First-principles data

formula; functional; nearest surface Rh distance from adsorbate C [angstrom]; C–C bond distance in the adsorbate [angstrom]; C–H bond distance in the adsorbate [angstrom]
CHC on Rh(111); rev-vdW-DF2; 1.94; 1.40; 1.09